We ran r²SCAN on ZrTi3NbN5 (R3m) and found that its lattice parameter a is 3.065 Å and its cell parameter along the c axis is 37.77 Å.